Relaxed structures from a DFT study of these cases, among others:
- the reaction HF(g) → HF(surface, split or whole) on hydroxylated monoclinic HfO2(001), with 7.6 bridging OH per nm², after adsorbing 0.9 HF per nm²
- the removal of one surface atom as H2O(g) on hydroxylated monoclinic HfO2(001), with 7.6 bridging OH per nm², after adsorbing 0.9 HF per nm²
- the reaction HF(g) → HF(surface, split or whole) on hydroxylated monoclinic HfO2(001), with 7.6 bridging OH per nm², after adsorbing 1.9 HF per nm²
- the removal of one surface atom as H2O(g) on hydroxylated monoclinic HfO2(001), with 7.6 bridging OH per nm², after adsorbing 1.9 HF per nm²
- the reaction HF(g) → HF(surface, split or whole) on hydroxylated monoclinic HfO2(001), with 7.6 bridging OH per nm², after adsorbing 3.8 HF per nm²
- the removal of one surface atom as HfF4(g) on hydroxylated monoclinic HfO2(001), with 7.6 bridging OH per nm², after adsorbing 3.8 HF per nm²
- the removal of one surface atom as H2O(g) on hydroxylated monoclinic HfO2(001), with 7.6 bridging OH per nm², after adsorbing 3.8 HF per nm²
- the reaction HF(g) → HF(surface, split or whole) on hydroxylated monoclinic HfO2(001), with 7.6 bridging OH per nm², after adsorbing 5.7 HF per nm²

They can include metastable forms and reference structures, such as a clean host or a free molecule. Learned potentials proposed many of the starting structures, and made any amorphous part.

The surface at one coverage (FH17Hf32O72), relaxed in r2SCAN+rVV10 with the first 36 atoms held:
122
Lattice="10.179 0 0 0 10.3684 0 0 0 31" pbc="T T F"
H 3.292 1.962 2
H 8.381 1.962 2.001
H 3.289 7.146 2
H 8.379 7.145 2
O 3.831 1.323 2.473
O 8.92 1.323 2.473
O 3.829 6.508 2.472
O 8.919 6.507 2.472
H 0.565 0.193 2.641
H 5.654 0.192 2.641
H 0.564 5.377 2.64
H 5.653 5.374 2.643
O 4.339 3.886 2.775
O 9.429 3.885 2.775
O 4.34 9.069 2.774
O 9.429 9.069 2.774
O 1.188 0.791 3.1
O 6.277 0.791 3.099
O 1.187 5.975 3.099
O 6.276 5.973 3.1
Hf 2.993 4.966 3.691
Hf 8.083 4.966 3.691
Hf 2.994 10.15 3.691
Hf 8.083 10.15 3.691
Hf 5.069 2.405 3.925
Hf 10.159 2.406 3.925
Hf 5.069 7.59 3.924
Hf 10.158 7.59 3.924
O 1.733 3.438 4.218
O 6.823 3.437 4.218
O 1.733 8.621 4.218
O 6.823 8.621 4.218
O 3.591 1.225 5.029
O 8.681 1.225 5.029
O 3.591 6.409 5.028
O 8.681 6.409 5.028
O 4.034 3.885 5.305
O 9.126 3.888 5.304
O 4.032 9.072 5.308
O 9.131 9.072 5.304
O 0.811 1.652 5.847
O 5.891 1.664 5.848
O 0.808 6.838 5.846
O 5.894 6.845 5.848
Hf 2.466 2.773 6.204
Hf 7.554 2.771 6.197
Hf 2.46 7.963 6.206
Hf 7.553 7.962 6.195
Hf 4.698 0.212 6.649
Hf 9.789 5.394 6.648
Hf 9.807 0.204 6.659
Hf 4.701 5.393 6.651
O 1.309 4.277 6.926
O 6.406 4.283 6.914
O 1.319 9.458 6.948
O 6.413 9.486 6.896
O 3.121 1.324 7.619
O 8.222 1.322 7.605
O 3.122 6.515 7.609
O 8.222 6.512 7.594
O 3.618 3.829 7.861
O 8.71 3.829 7.861
O 3.633 9.025 7.872
O 8.719 9.014 7.854
O 5.435 0.865 8.543
O 5.424 6.039 8.538
O 0.351 6.06 8.547
O 0.353 0.868 8.559
Hf 2.064 4.954 8.805
Hf 7.154 4.968 8.8
Hf 7.142 10.13 8.797
Hf 2.094 10.153 8.861
Hf 4.267 2.369 9.277
Hf 9.343 2.365 9.254
Hf 4.276 7.578 9.261
Hf 9.374 7.577 9.252
O 6.04 8.556 9.475
O 0.866 3.465 9.567
O 5.963 3.502 9.576
O 0.897 8.658 9.595
O 7.776 1.251 10.191
O 7.853 6.433 10.18
O 2.705 6.456 10.205
O 2.721 1.268 10.251
O 8.272 3.934 10.413
O 3.175 3.955 10.403
O 3.214 9.123 10.443
O 8.297 9.123 10.394
O 5.008 1.81 11.208
O 5.01 6.909 11.238
O 10.035 1.739 11.253
O 10.099 6.975 11.282
Hf 1.586 2.858 11.494
Hf 6.667 2.935 11.519
Hf 1.7 7.968 11.463
Hf 6.726 8.006 11.459
Hf 8.807 0.187 11.738
Hf 8.983 5.315 11.74
Hf 3.857 5.302 11.767
Hf 3.978 0.19 11.92
O 5.684 9.579 11.935
O 0.514 4.392 12.187
O 5.557 4.396 12.233
O 0.454 9.583 12.225
H 1.075 10.282 12.562
O 2.09 1.217 12.767
O 7.437 1.34 12.826
O 2.322 6.37 12.8
O 7.52 6.46 12.796
H 1.637 5.667 12.886
O 2.959 8.91 12.897
O 2.978 3.736 12.968
O 8.046 3.884 12.989
O 8.021 9.032 12.968
H 6.885 5.787 13.098
H 6.754 0.763 13.208
H 3.67 3.143 13.29
H 8.603 8.419 13.425
H 8.57 3.241 13.471
F 4.441 0.865 13.743
H 2.351 1.384 13.68
H 2.977 8.678 13.826

The surface at one coverage (F2H18Hf32O72), relaxed in r2SCAN+rVV10 with the first 36 atoms held:
124
Lattice="10.179 0 0 0 10.3684 0 0 0 31" pbc="T T F"
H 3.292 1.962 2
H 8.381 1.962 2.001
H 3.289 7.146 2
H 8.379 7.145 2
O 3.831 1.323 2.473
O 8.92 1.323 2.473
O 3.829 6.508 2.472
O 8.919 6.507 2.472
H 0.565 0.193 2.641
H 5.654 0.192 2.641
H 0.564 5.377 2.64
H 5.653 5.374 2.643
O 4.339 3.886 2.775
O 9.429 3.885 2.775
O 4.34 9.069 2.774
O 9.429 9.069 2.774
O 1.188 0.791 3.1
O 6.277 0.791 3.099
O 1.187 5.975 3.099
O 6.276 5.973 3.1
Hf 2.993 4.966 3.691
Hf 8.083 4.966 3.691
Hf 2.994 10.15 3.691
Hf 8.083 10.15 3.691
Hf 5.069 2.405 3.925
Hf 10.159 2.406 3.925
Hf 5.069 7.59 3.924
Hf 10.158 7.59 3.924
O 1.733 3.438 4.218
O 6.823 3.437 4.218
O 1.733 8.621 4.218
O 6.823 8.621 4.218
O 3.591 1.225 5.029
O 8.681 1.225 5.029
O 3.591 6.409 5.028
O 8.681 6.409 5.028
O 4.035 3.886 5.301
O 9.125 3.886 5.301
O 4.036 9.071 5.308
O 9.126 9.071 5.308
O 0.809 1.655 5.846
O 5.898 1.654 5.846
O 0.807 6.841 5.842
O 5.896 6.841 5.843
Hf 2.467 2.771 6.198
Hf 7.556 2.771 6.198
Hf 2.46 7.963 6.201
Hf 7.549 7.963 6.201
Hf 4.697 5.397 6.645
Hf 9.787 5.397 6.646
Hf 4.713 0.206 6.657
Hf 9.802 0.206 6.657
O 1.31 4.281 6.911
O 6.399 4.281 6.911
O 1.321 9.466 6.932
O 6.411 9.466 6.932
O 3.124 1.32 7.62
O 8.213 1.32 7.62
O 3.126 6.517 7.601
O 8.215 6.517 7.601
O 3.614 3.829 7.85
O 8.704 3.829 7.85
O 3.633 9.024 7.871
O 8.723 9.024 7.871
O 0.355 0.866 8.543
O 5.445 0.867 8.543
O 0.347 6.062 8.531
O 5.436 6.062 8.531
Hf 2.062 4.961 8.786
Hf 7.151 4.96 8.786
Hf 2.079 10.139 8.847
Hf 7.169 10.139 8.846
Hf 4.251 2.355 9.258
Hf 9.341 2.355 9.257
Hf 4.286 7.587 9.26
Hf 9.376 7.587 9.26
O 0.932 8.602 9.547
O 6.022 8.603 9.547
O 0.851 3.497 9.557
O 5.94 3.497 9.557
O 2.676 1.263 10.247
O 7.766 1.263 10.247
O 2.739 6.444 10.188
O 7.828 6.444 10.188
O 3.168 3.947 10.391
O 8.257 3.947 10.391
O 3.224 9.13 10.443
O 8.313 9.13 10.443
O 4.962 1.766 11.175
O 10.051 1.766 11.175
O 5.026 6.91 11.246
O 10.115 6.91 11.246
Hf 1.709 7.917 11.437
Hf 6.798 7.917 11.437
Hf 1.56 2.887 11.48
Hf 6.65 2.887 11.48
Hf 3.881 5.28 11.751
Hf 8.971 5.28 11.751
Hf 3.794 0.249 11.903
Hf 8.884 0.249 11.903
O 0.511 9.525 12.07
O 5.6 9.524 12.072
O 0.497 4.381 12.23
O 5.587 4.381 12.23
H 1.03 10.127 12.639
H 6.119 10.127 12.639
O 2.076 1.248 12.749
O 7.166 1.248 12.749
O 2.361 6.347 12.788
O 7.449 6.347 12.788
H 1.68 5.652 12.93
H 6.769 5.651 12.929
O 2.906 8.912 12.894
O 7.997 8.912 12.893
O 2.992 3.742 12.958
O 8.082 3.742 12.958
H 3.651 3.131 13.309
H 8.741 3.131 13.309
F 4.388 0.837 13.712
F 9.477 0.836 13.712
H 2.211 1.406 13.69
H 7.301 1.406 13.689
H 3.037 8.609 13.793
H 8.122 8.614 13.795

The surface at one coverage (F4H20Hf32O72), relaxed in r2SCAN+rVV10 with the first 36 atoms held:
128
Lattice="10.179 0 0 0 10.3684 0 0 0 31" pbc="T T F"
H 3.292 1.962 2
H 8.381 1.962 2.001
H 3.289 7.146 2
H 8.379 7.145 2
O 3.831 1.323 2.473
O 8.92 1.323 2.473
O 3.829 6.508 2.472
O 8.919 6.507 2.472
H 0.565 0.193 2.641
H 5.654 0.192 2.641
H 0.564 5.377 2.64
H 5.653 5.374 2.643
O 4.339 3.886 2.775
O 9.429 3.885 2.775
O 4.34 9.069 2.774
O 9.429 9.069 2.774
O 1.188 0.791 3.1
O 6.277 0.791 3.099
O 1.187 5.975 3.099
O 6.276 5.973 3.1
Hf 2.993 4.966 3.691
Hf 8.083 4.966 3.691
Hf 2.994 10.15 3.691
Hf 8.083 10.15 3.691
Hf 5.069 2.405 3.925
Hf 10.159 2.406 3.925
Hf 5.069 7.59 3.924
Hf 10.158 7.59 3.924
O 1.733 3.438 4.218
O 6.823 3.437 4.218
O 1.733 8.621 4.218
O 6.823 8.621 4.218
O 3.591 1.225 5.029
O 8.681 1.225 5.029
O 3.591 6.409 5.028
O 8.681 6.409 5.028
O 4.035 3.884 5.305
O 9.125 3.884 5.305
O 4.035 9.068 5.305
O 9.125 9.068 5.305
O 0.814 1.648 5.833
O 5.903 1.648 5.833
O 0.814 6.832 5.832
O 5.903 6.832 5.833
Hf 2.462 2.775 6.198
Hf 7.552 2.775 6.198
Hf 2.462 7.959 6.198
Hf 7.551 7.959 6.198
Hf 4.707 0.211 6.652
Hf 9.796 0.211 6.652
Hf 4.707 5.396 6.651
Hf 9.796 5.396 6.651
O 1.307 4.269 6.928
O 6.396 4.268 6.928
O 1.307 9.453 6.928
O 6.396 9.453 6.928
O 3.122 1.328 7.621
O 8.212 1.328 7.621
O 3.122 6.512 7.621
O 8.212 6.512 7.621
O 3.618 3.841 7.858
O 8.708 3.841 7.858
O 3.618 9.025 7.858
O 8.708 9.025 7.858
O 0.366 0.893 8.512
O 5.455 0.894 8.512
O 0.366 6.078 8.512
O 5.455 6.078 8.512
Hf 2.071 4.952 8.818
Hf 7.16 4.952 8.819
Hf 2.071 10.136 8.819
Hf 7.16 10.136 8.819
Hf 4.259 2.374 9.256
Hf 9.348 2.374 9.256
Hf 4.259 7.558 9.256
Hf 9.348 7.558 9.256
O 0.865 3.481 9.559
O 5.955 3.481 9.559
O 0.865 8.666 9.56
O 5.955 8.665 9.559
O 2.68 1.26 10.244
O 7.769 1.26 10.244
O 2.68 6.444 10.244
O 7.769 6.444 10.244
O 3.186 3.947 10.426
O 8.275 3.947 10.426
O 3.186 9.132 10.426
O 8.275 9.132 10.426
O 4.991 1.701 11.139
O 10.081 1.701 11.139
O 4.991 6.885 11.139
O 10.081 6.885 11.139
Hf 1.642 2.763 11.409
Hf 6.732 2.763 11.409
Hf 1.642 7.947 11.409
Hf 6.732 7.947 11.409
Hf 3.794 0.221 11.914
Hf 8.884 0.221 11.914
Hf 3.794 5.405 11.913
Hf 8.884 5.405 11.913
O 0.448 4.262 12.204
O 5.538 4.262 12.204
O 0.448 9.445 12.204
O 5.538 9.446 12.204
O 2.072 1.158 12.738
O 7.161 1.158 12.738
O 2.072 6.342 12.738
O 7.161 6.342 12.738
H 0.96 4.822 12.817
H 6.049 4.822 12.818
H 0.959 10.004 12.82
H 6.049 10.005 12.818
O 2.874 3.692 12.937
O 7.963 3.692 12.937
O 2.873 8.876 12.937
O 7.963 8.876 12.937
H 3.498 3.152 13.435
H 8.588 3.152 13.435
H 3.498 8.336 13.434
H 8.588 8.336 13.434
F 4.396 0.884 13.692
F 9.486 0.884 13.692
H 2.193 1.319 13.68
H 7.282 1.318 13.68
F 4.396 6.069 13.692
F 9.486 6.069 13.691
H 2.193 6.502 13.68
H 7.283 6.502 13.68

The surface at one coverage (F4H20Hf32O72), relaxed in r2SCAN+rVV10 with the first 36 atoms held:
128
Lattice="10.179 0 0 0 10.3684 0 0 0 31" pbc="T T F"
H 3.292 1.962 2
H 8.381 1.962 2.001
H 3.289 7.146 2
H 8.379 7.145 2
O 3.831 1.323 2.473
O 8.92 1.323 2.473
O 3.829 6.508 2.472
O 8.919 6.507 2.472
H 0.565 0.193 2.641
H 5.654 0.192 2.641
H 0.564 5.377 2.64
H 5.653 5.374 2.643
O 4.339 3.886 2.775
O 9.429 3.885 2.775
O 4.34 9.069 2.774
O 9.429 9.069 2.774
O 1.188 0.791 3.1
O 6.277 0.791 3.099
O 1.187 5.975 3.099
O 6.276 5.973 3.1
Hf 2.993 4.966 3.691
Hf 8.083 4.966 3.691
Hf 2.994 10.15 3.691
Hf 8.083 10.15 3.691
Hf 5.069 2.405 3.925
Hf 10.159 2.406 3.925
Hf 5.069 7.59 3.924
Hf 10.158 7.59 3.924
O 1.733 3.438 4.218
O 6.823 3.437 4.218
O 1.733 8.621 4.218
O 6.823 8.621 4.218
O 3.591 1.225 5.029
O 8.681 1.225 5.029
O 3.591 6.409 5.028
O 8.681 6.409 5.028
O 4.035 3.884 5.306
O 9.124 3.884 5.306
O 4.035 9.068 5.305
O 9.124 9.069 5.306
O 0.815 1.645 5.831
O 5.904 1.645 5.831
O 0.815 6.829 5.83
O 5.904 6.83 5.831
Hf 2.462 2.775 6.198
Hf 7.551 2.775 6.198
Hf 2.462 7.959 6.198
Hf 7.551 7.959 6.198
Hf 4.707 0.212 6.651
Hf 9.796 0.212 6.651
Hf 4.707 5.396 6.651
Hf 9.796 5.397 6.651
O 1.304 4.266 6.931
O 6.394 4.266 6.931
O 1.304 9.45 6.931
O 6.394 9.45 6.931
O 3.122 1.327 7.621
O 8.212 1.327 7.62
O 3.122 6.511 7.62
O 8.212 6.511 7.62
O 3.616 3.84 7.86
O 8.706 3.84 7.86
O 3.616 9.025 7.86
O 8.706 9.024 7.86
O 0.368 0.898 8.509
O 5.458 0.898 8.509
O 0.368 6.083 8.509
O 5.458 6.082 8.509
Hf 2.069 4.951 8.82
Hf 7.159 4.951 8.82
Hf 2.069 10.136 8.82
Hf 7.159 10.136 8.82
Hf 4.258 2.372 9.257
Hf 9.347 2.372 9.257
Hf 4.258 7.556 9.257
Hf 9.347 7.556 9.256
O 0.859 3.488 9.566
O 5.948 3.488 9.567
O 0.858 8.672 9.567
O 5.948 8.672 9.567
O 2.678 1.26 10.242
O 7.768 1.26 10.242
O 2.678 6.444 10.242
O 7.768 6.444 10.242
O 3.183 3.946 10.43
O 8.273 3.946 10.43
O 3.183 9.13 10.43
O 8.273 9.13 10.43
O 4.992 1.693 11.135
O 10.081 1.693 11.136
O 4.992 6.877 11.136
O 10.081 6.878 11.136
Hf 1.64 2.763 11.41
Hf 6.729 2.763 11.41
Hf 1.64 7.948 11.41
Hf 6.729 7.948 11.41
Hf 3.791 0.221 11.915
Hf 8.88 0.222 11.915
Hf 3.791 5.406 11.915
Hf 8.88 5.406 11.915
O 0.432 4.245 12.22
O 5.521 4.244 12.22
O 0.432 9.429 12.22
O 5.521 9.428 12.221
O 2.075 1.161 12.735
O 7.164 1.161 12.735
O 2.075 6.345 12.735
O 7.164 6.345 12.735
O 2.858 3.698 12.945
O 7.948 3.698 12.945
H 0.935 4.78 12.859
H 6.024 4.779 12.859
O 2.858 8.882 12.945
O 7.948 8.882 12.945
H 0.935 9.964 12.859
H 6.024 9.963 12.86
H 3.49 3.157 13.433
H 8.579 3.157 13.433
H 3.49 8.341 13.433
H 8.579 8.341 13.434
F 4.4 0.882 13.693
F 9.489 0.882 13.693
H 2.192 1.325 13.677
H 7.28 1.325 13.677
F 4.4 6.066 13.693
F 9.489 6.066 13.693
H 2.191 6.509 13.677
H 7.28 6.509 13.677

The surface at one coverage (F6H22Hf32O72), relaxed in r2SCAN+rVV10 with the first 36 atoms held:
132
Lattice="10.179 0 0 0 10.3684 0 0 0 31" pbc="T T F"
H 3.292 1.962 2
H 8.381 1.962 2.001
H 3.289 7.146 2
H 8.379 7.145 2
O 3.831 1.323 2.473
O 8.92 1.323 2.473
O 3.829 6.508 2.472
O 8.919 6.507 2.472
H 0.565 0.193 2.641
H 5.654 0.192 2.641
H 0.564 5.377 2.64
H 5.653 5.374 2.643
O 4.339 3.886 2.775
O 9.429 3.885 2.775
O 4.34 9.069 2.774
O 9.429 9.069 2.774
O 1.188 0.791 3.1
O 6.277 0.791 3.099
O 1.187 5.975 3.099
O 6.276 5.973 3.1
Hf 2.993 4.966 3.691
Hf 8.083 4.966 3.691
Hf 2.994 10.15 3.691
Hf 8.083 10.15 3.691
Hf 5.069 2.405 3.925
Hf 10.159 2.406 3.925
Hf 5.069 7.59 3.924
Hf 10.158 7.59 3.924
O 1.733 3.438 4.218
O 6.823 3.437 4.218
O 1.733 8.621 4.218
O 6.823 8.621 4.218
O 3.591 1.225 5.029
O 8.681 1.225 5.029
O 3.591 6.409 5.028
O 8.681 6.409 5.028
O 4.04 3.888 5.3
O 9.129 3.889 5.3
O 4.04 9.071 5.296
O 9.13 9.071 5.296
O 0.797 1.677 5.863
O 5.886 1.677 5.863
O 0.795 6.862 5.863
O 5.884 6.863 5.863
Hf 2.466 2.779 6.199
Hf 7.555 2.779 6.198
Hf 2.468 7.96 6.197
Hf 7.557 7.96 6.197
Hf 4.708 0.201 6.648
Hf 9.798 0.201 6.648
Hf 4.707 5.389 6.651
Hf 9.797 5.389 6.651
O 1.344 4.317 6.889
O 6.433 4.317 6.889
O 1.338 9.495 6.892
O 6.428 9.495 6.892
O 3.121 1.33 7.624
O 8.21 1.33 7.624
O 3.129 6.509 7.615
O 8.219 6.509 7.615
O 3.637 3.832 7.847
O 8.727 3.832 7.847
O 3.628 9.014 7.834
O 8.718 9.014 7.834
O 0.313 0.803 8.561
O 5.402 0.803 8.561
O 0.336 6.005 8.568
O 5.426 6.004 8.569
Hf 2.072 4.931 8.811
Hf 7.162 4.931 8.811
Hf 2.078 10.149 8.804
Hf 7.167 10.149 8.804
Hf 4.278 2.381 9.244
Hf 9.368 2.381 9.244
Hf 4.282 7.574 9.23
Hf 9.372 7.574 9.23
O 0.981 3.317 9.418
O 6.071 3.317 9.418
O 0.943 8.58 9.469
O 6.033 8.581 9.469
O 2.714 6.453 10.212
O 7.803 6.453 10.212
O 2.681 1.269 10.264
O 7.771 1.269 10.264
O 3.22 3.961 10.421
O 8.309 3.961 10.421
O 3.223 9.153 10.38
O 8.312 9.153 10.38
O 4.976 1.778 11.176
O 10.065 1.778 11.176
O 4.952 7.024 11.212
O 10.042 7.024 11.212
Hf 1.64 2.766 11.443
Hf 6.729 2.766 11.444
Hf 1.675 7.946 11.38
Hf 6.765 7.946 11.38
F 0.601 4.558 11.528
F 5.69 4.558 11.528
Hf 3.841 0.197 11.842
Hf 8.931 0.197 11.842
Hf 3.795 5.436 11.835
Hf 8.884 5.436 11.835
O 0.579 9.581 12.015
O 5.669 9.58 12.016
H 1.115 10.193 12.566
H 6.204 10.193 12.566
O 2.177 1.145 12.728
O 7.267 1.145 12.728
O 2.979 3.749 12.838
O 8.069 3.749 12.838
O 2.184 6.419 12.777
O 7.273 6.419 12.777
O 2.982 8.868 12.816
O 8.071 8.868 12.815
H 1.414 5.965 13.168
H 6.504 5.965 13.167
O 0.645 2.98 13.614
O 5.735 2.979 13.614
F 4.777 5.585 13.615
F 9.866 5.584 13.615
F 4.454 0.747 13.723
F 9.543 0.747 13.722
H 2.315 1.339 13.661
H 7.404 1.34 13.661
H 0.043 2.208 13.749
H 5.133 2.207 13.749
H 0.135 3.798 13.749
H 5.223 3.797 13.747
H 3.114 8.517 13.698
H 8.202 8.519 13.698
H 2.686 3.786 13.753
H 7.775 3.786 13.753

The surface at one coverage (F8H24Hf32O72), relaxed in r2SCAN+rVV10 with the first 36 atoms held:
136
Lattice="10.179 0 0 0 10.3684 0 0 0 31" pbc="T T F"
H 3.292 1.962 2
H 8.381 1.962 2.001
H 3.289 7.146 2
H 8.379 7.145 2
O 3.831 1.323 2.473
O 8.92 1.323 2.473
O 3.829 6.508 2.472
O 8.919 6.507 2.472
H 0.565 0.193 2.641
H 5.654 0.192 2.641
H 0.564 5.377 2.64
H 5.653 5.374 2.643
O 4.339 3.886 2.775
O 9.429 3.885 2.775
O 4.34 9.069 2.774
O 9.429 9.069 2.774
O 1.188 0.791 3.1
O 6.277 0.791 3.099
O 1.187 5.975 3.099
O 6.276 5.973 3.1
Hf 2.993 4.966 3.691
Hf 8.083 4.966 3.691
Hf 2.994 10.15 3.691
Hf 8.083 10.15 3.691
Hf 5.069 2.405 3.925
Hf 10.159 2.406 3.925
Hf 5.069 7.59 3.924
Hf 10.158 7.59 3.924
O 1.733 3.438 4.218
O 6.823 3.437 4.218
O 1.733 8.621 4.218
O 6.823 8.621 4.218
O 3.591 1.225 5.029
O 8.681 1.225 5.029
O 3.591 6.409 5.028
O 8.681 6.409 5.028
O 4.04 3.889 5.298
O 9.129 3.889 5.299
O 4.043 9.072 5.291
O 9.132 9.072 5.292
O 0.791 1.69 5.869
O 5.88 1.69 5.869
O 0.791 6.868 5.877
O 5.88 6.868 5.877
Hf 2.467 2.78 6.2
Hf 7.556 2.78 6.2
Hf 2.469 7.961 6.196
Hf 7.558 7.961 6.196
Hf 4.709 0.202 6.643
Hf 9.798 0.202 6.643
Hf 4.707 5.382 6.654
Hf 9.796 5.382 6.654
O 1.343 4.316 6.9
O 6.433 4.316 6.9
O 1.356 9.519 6.87
O 6.445 9.519 6.87
O 3.129 1.33 7.616
O 8.219 1.33 7.616
O 3.126 6.511 7.622
O 8.216 6.511 7.622
O 3.634 3.831 7.841
O 8.723 3.831 7.841
O 3.641 9.017 7.821
O 8.731 9.017 7.821
O 0.318 0.79 8.575
O 5.407 0.79 8.575
O 0.31 5.961 8.587
O 5.4 5.961 8.587
Hf 2.071 4.937 8.826
Hf 7.161 4.937 8.826
Hf 2.079 10.135 8.794
Hf 7.169 10.135 8.794
Hf 4.293 2.393 9.231
Hf 9.383 2.393 9.231
Hf 4.296 7.576 9.21
Hf 9.385 7.576 9.21
O 1.01 8.495 9.384
O 6.099 8.495 9.384
O 0.995 3.325 9.451
O 6.084 3.325 9.451
O 2.718 1.263 10.236
O 7.807 1.263 10.236
O 2.703 6.454 10.248
O 7.792 6.454 10.248
O 3.254 3.947 10.404
O 8.344 3.947 10.404
O 3.254 9.141 10.369
O 8.343 9.141 10.369
O 4.978 1.839 11.191
O 10.068 1.839 11.191
O 4.959 7.069 11.177
O 10.048 7.069 11.177
Hf 1.668 7.967 11.411
Hf 6.757 7.967 11.412
Hf 1.672 2.767 11.458
Hf 6.761 2.767 11.458
F 0.7 9.803 11.489
F 5.79 9.803 11.489
O 0.696 4.587 11.707
O 5.785 4.587 11.707
Hf 3.88 0.209 11.756
Hf 8.97 0.209 11.756
Hf 3.879 5.421 11.777
Hf 8.968 5.421 11.777
H 1.18 5.174 12.339
H 6.269 5.174 12.339
F 2.376 1.205 12.721
F 7.465 1.205 12.721
O 2.226 6.361 12.714
O 7.316 6.362 12.714
O 2.999 8.95 12.79
O 8.089 8.95 12.79
O 3.089 3.719 12.857
O 8.178 3.719 12.857
H 4.876 3.196 13.482
H 9.967 3.197 13.483
F 4.715 0.358 13.623
F 9.804 0.359 13.623
O 0.661 2.78 13.607
O 5.75 2.78 13.607
H 2.324 6.574 13.647
H 7.413 6.574 13.647
O 0.676 8.196 13.588
O 5.765 8.196 13.587
F 4.55 5.89 13.655
F 9.64 5.889 13.655
H 0.064 7.435 13.715
H 5.154 7.436 13.715
H 0.186 9.026 13.74
H 5.276 9.026 13.74
H 2.686 9.072 13.69
H 7.775 9.072 13.69
H 0.438 1.846 13.807
H 5.528 1.846 13.807
H 2.734 3.765 13.751
H 7.823 3.765 13.751
